Compound  Space group  Case  Method  Result
C15 ZrFe₂  Fd3̄m, #227  (111) slab, top layer Zr, then Fe and, on the other side, top layer 3 Fe, then Zr  DFT-r2SCAN  mean surface energy γ 2.42 J/m^2; mean direction-averaged surface stress (tensile positive) 1.0 N/m
monoclinic SrMn₄O₈  C2/m, #12  neutral Mn monovacancy, Wyckoff position 4i (0.26, 0, 0.52), Mn-rich limit  r²SCAN+U  ΔE_f 5.67 eV